Simulation summary

At the PBEsol level, diffusion of the interstitial H along the Σ5 (310)[001] symmetric tilt grain boundary in diamond-cubic Si (net charge 0 e) (remark: not checked against measurements) shows a change in defect formation energy on segregation from bulk Si (negative values favour segregation) of -0.41 eV.